Calculated properties

formula	case	theory	remark	result
AlN(0001) with three OH and one H$_2$O per four outermost Al atoms, one on each	F atom (no bond to the surface; accepting 3 H bonds from O) of reacted HF (split into F (with no bond to the surface) and H (on O)), surface coverage 1.00 nm⁻²	r2SCAN ΔSCF on r2SCAN+rVV10 geometries	its lab check passed, but had no case like this; the slab has an unscreened polarization field; the surface is metastable, as it has a lower form; the slab's own field lowers the top's lines by roughly 0.55 eV against the substrate's; other products may be lower	F 1s BE (vs. E$_{vac}$ of the adsorbate-free surface, one-point calibration to experiment) 689.23 eV
fluorinated monoclinic HfO2(-111), with 18.3 F per nm²	surface F atom (bonded to Hf; 0.5 Å below the adsorbate-free surface's top heavy atom) beside intact adsorbed CF3COOH, coverage 0.76 per nm²	HSE06 ΔSCF on r2SCAN+rVV10 geometries	its lab check passed, but had no case like this; the surface is metastable, as it has a lower form; a bond of the surface opens	F 1s BE (vs. E$_{vac}$ of the adsorbate-free surface, one-point calibration to experiment) 691.15 eV
amorphous HfO2 on amorphous InGa3Zn2O8	added F atom (bonded to 2 Hf at 2.14 to 2.16 Å with an angle of 100°; 0.5 Å into the amorphous HfO2 from the interface) at an O vacancy with added 2 F (charge 0; 0.2 Å into the amorphous HfO2 from the interface) in a stack	r2SCAN ΔSCF on HSE06 geometries	atoms' shifts narrowly missed their lab check; one small model of the interface; includes a wider rearrangement of the stack; a lower structure may be missing	core-level F 1s binding energy (on a scale that puts the mean O 1s line of the amorphous HfO2 at 531 eV, calibrated to one measured line of each element) 686.37 eV
clean α-Al$_2$O$_3$(0001) slab	F atom (bonded to Si) of intact adsorbed SiF2, surface coverage 0.73 nm⁻²	HSE06 ΔSCF on r2SCAN+rVV10 geometries	its lab check passed, but had no case like this; partly dissociated, with a bond stretched by over 18%; at best metastable, as a reacted form is lower	F 1s BE (vs. E$_{vac}$ of the adsorbate-free surface, one-point calibration to experiment) 690.76 eV
bare, unpassivated (10$\bar{1}$0) GaN	F atom (in F3S; bonded to S; F-S 1.56 Å; one of 2 alike) of reacted SF6 (split into F3S (on N), F (on N) and 2 × F (on Ga)), surface coverage 1.01 nm⁻²	r2SCAN ΔSCF on r2SCAN+rVV10 geometries	its lab check passed, but had no case like this; other products may be lower; less sure, as electrons probably drifted into a level that the hole pulls down	F 1s BE (vs. E$_{vac}$ of the adsorbate-free surface, one-point calibration to experiment) 692.19 eV
OH-terminated amorphous InGaZnO$_4$ (6.9 OH nm⁻²)	F atom (in a molecule with no bond to the surface; bonded to Cl) of intact adsorbed ClF3, surface coverage 0.86 nm⁻²	r2SCAN ΔSCF on r2SCAN+rVV10 geometries	its lab check passed, but had no case like this; one small patch, and a learned potential made the glass; the surface is metastable, as it has a lower form; at best metastable, as a reacted form is lower; less sure, as electrons probably drifted into a level that the hole pulls down	F 1s BE (vs. E$_{vac}$ of the adsorbate-free surface, one-point calibration to experiment) 689.89 eV
TiN(111)/orthorhombic Hf$_{0.5}$Zr$_{0.5}$O$_2$/TiN(111) stack with 5.6 additional O atoms per nm²	added F atom (bonded to 3 Hf at 2.14 to 2.65 Å and 1 Ti at 2.56 Å; 2.4 Å into the orthorhombic Hf0.5Zr0.5O2 from the electrode's outer plane that the polarization points towards) at interstitial F (2.4 Å into the orthorhombic Hf0.5Zr0.5O2 from the electrode's outer plane that the polarization points towards) in a stack	PBEsol ΔSCF on r2SCAN geometries	atoms' shifts narrowly missed their lab check; one small model of the interface; the oxide has a head-to-head domain wall; the oxide's binding energies are probably too high	F 1s CEBE (zero at E$_F$, scale calibrated to one measured line) 685.88 eV
clean (0001) surface of β-Si$_3$N$_4$	F atom (in C4F5; bonded to C, and to Si of the surface) of reacted octafluorocyclobutane (split into C4F5 (on N and Si) and 3 × F (on Si)), surface coverage 0.67 nm⁻²	r2SCAN ΔSCF on r2SCAN+rVV10 geometries	its lab check passed, but had no case like this; the surface is metastable, as it has a lower form; other products may be lower	F 1s BE (vs. E$_{vac}$ of the adsorbate-free surface, one-point calibration to experiment) 693.54 eV
bare (110)-oriented tungsten surface	F atom (in F4W; bonded to W, and to W of the surface; F-W 1.99 Å, F-surface W 2.12 Å) of the adsorbed product of the step WF5* → WF4* + F* (earlier: WF6 dissociates at its bond to F), surface coverage 0.88 nm⁻²	r2SCAN ΔSCF on r2SCAN+rVV10 geometries	its lab check passed, but had no case like this; the product may have lower forms	BE(F 1s) relative to the Fermi edge with single-line experimental calibration 685.18 eV
bilayer model 2 of a-SiO$_2$ on top of a-InGaZnO$_4$	added F atom (bonded to 1 Ga at 2.12 Å, 1 Zn at 2.14 Å and 1 In at 2.20 Å; 3.5 Å into the amorphous InGaZnO4 from the interface) at an O vacancy with added F (charge +1; 3.5 Å into the amorphous InGaZnO4 from the interface) in a stack	r2SCAN ΔSCF on HSE06 geometries	atoms' shifts narrowly missed their lab check; one small model of the interface	F 1s core-electron binding energy (CEBE) relative to E$_v$ of amorphous InGaZnO$_4$, after one-point calibration to experiment 684.32 eV
(2×1)-reconstructed Si$_{0.5}$Ge$_{0.5}$(100) with each dimer atom capped by a single H	F atom (in F3S; bonded to S; F-S 1.59 Å) of reacted SF4 (split into F3S (on Ge) and F (on Si)), surface coverage 0.82 nm⁻²	HSE06 ΔSCF on r2SCAN+rVV10 geometries	its lab check passed, but had no case like this; one random arrangement of the alloy; other products may be lower; less sure, as electrons probably drifted into a level that the hole pulls down	F 1s BE (vs. E$_{vac}$ of the adsorbate-free surface, one-point calibration to experiment) 691.02 eV
clean anatase-TiO$_2$(101) slab	F atom (bonded to Ti of the surface) of reacted ClF3 (split into ClF2 (on O) and F (on Ti)), surface coverage 0.86 nm⁻²	HSE06 ΔSCF on r2SCAN+rVV10 geometries	its lab check passed, but had no case like this; other products may be lower	F 1s BE (vs. E$_{vac}$ of the adsorbate-free surface, one-point calibration to experiment) 689.39 eV
bare (111)-oriented platinum surface	F atom (bonded to Pt of the surface) of the adsorbed product of the step WF6 → WF5* + F*, surface coverage 0.94 nm⁻²	RPBE ΔSCF on r2SCAN+rVV10 geometries	its lab check passed, but had no case like this; the program warned about the relaxation's electronic state; the product may have lower forms	BE(F 1s) relative to the Fermi edge with single-line experimental calibration 681.41 eV
Si(100)-(2×1):F with F–Si–Si–F dimers	surface F atom (bonded to Al of the adsorbate; 1.0 Å below the adsorbate-free surface's top heavy atom) beside reacted AlEt3 (split into C4H10AlF (with F from the slab, on F) and C2H5 (on Si)), surface coverage 0.85 nm⁻²	r2SCAN ΔSCF on r2SCAN+rVV10 geometries	its lab check passed, but had no case like this; other products may be lower	F 1s BE (vs. E$_{vac}$ of the adsorbate-free surface, one-point calibration to experiment) 690.69 eV
α-cristobalite SiO$_2$(101) surface with 2.4 OSi(CH3)3 and 2.4 OH groups per nm²	F atom (bonded to Ti; one of 4 alike) of intact adsorbed TiF4, surface coverage 0.61 nm⁻²	PBEsol ΔSCF on r2SCAN+rVV10 geometries	its lab check passed, but had no case like this; one of several forms of this termination	F 1s BE (vs. E$_{vac}$ of the adsorbate-free surface, one-point calibration to experiment) 690.47 eV
stack of ZrO$_2$ (monoclinic, (010) orientation) between TiN(001) electrodes with its oxygen content raised by 5.5 atoms/nm²	added F atom (bonded to 1 Ti at 2.08 Å and 2 Zr at 2.14 to 2.64 Å; 2.0 Å into the monoclinic ZrO2(010) from the electrode's outer plane) at F on O's site (2.0 Å into the monoclinic ZrO2(010) from the electrode's outer plane) in a stack	r2SCAN ΔSCF	atoms' shifts narrowly missed their lab check; one small model of the interface; the oxide's binding energies are probably too high	F 1s CEBE (zero at E$_F$, scale calibrated to one measured line) 685.26 eV
bare (111)-oriented aluminum surface	F atom (bonded to Al of the surface; one of 3 alike) of reacted SF6 (split into F3S (with no bond to the surface) and 3 × F (on Al)), surface coverage 0.91 nm⁻²	RPBE ΔSCF on r2SCAN+rVV10 geometries	its lab check passed, but had no case like this; other products may be lower	BE(F 1s) relative to the Fermi edge with single-line experimental calibration 683.84 eV